First-principles data

formula & case & functional & remark & result \\
\hline
(111) surface of platinum carrying 3.7 Cl per nm² on the terrace & etch step *PtCl3 + *Cl → PtCl4(g) (the Pt is an adatom, and takes Cl from the terrace), 1.07 nm² cell & r²SCAN+rVV10 & not checked against measurements; its electronic state is in doubt & E$_{rxn}$ to the adsorbed product state 0.09 eV; energy change to the adsorbed product in its lowest-energy binding mode found -0.14 eV \\
N(CH$_3$)$_2$* + SiCl$_3$* formation from SiCl$_3$N(CH$_3$)$_2$* on the (210) plane of TiSi with a terminating Si layer (unit cell edges b < c < a) & - & optB88-vdW//rev-vdW-DF2 & not checked against measurements & surface reaction energy ΔE, each adsorbate in its own cell -0.90 eV \\
otherwise clean Si(001)-2×1, with one C atom in the nearest like top site that isn't bonded to the site & reaction BH2* → BH* + H* (decomposition of an adsorbed fragment; the group's H moves to a surface Si atom that is three or more bonds from its site, and its B atom bonds to a surface Si atom that is bonded to its site) at the two atoms of one dimer (Si-BH2 and Si-H), 2.36 nm² cell & r²SCAN+rVV10 & not checked against measurements; the reference surface relaxed to a lower form; the surface rearranged as it relaxed & energy change of the reaction 0.41 eV; ΔE to the best-site product found -0.85 eV \\
CH$_3$C(CH$_3$)C(CH$_3$)CH$_3$* → CH$_3$C(CH$_2$)C(CH$_3$)CH$_3$* + H* on Ru(10$\bar{1}$5) & - & rev-vdW-DF2 & not checked against measurements & surface reaction energy ΔE, each adsorbate in its own cell -0.59 eV \\